Computed values

GGA-PBEsol predicts that orthorhombic K2PdF3Br in Amm2 has a Hill shear modulus of 10.14 GPa, an E_Hill of 26.30 GPa, a Hill-averaged Poisson ratio of 0.296, a polycrystalline longitudinal sound velocity of 3.033 km s⁻¹ and an isotropic aggregate VS of 1.631 km s⁻¹.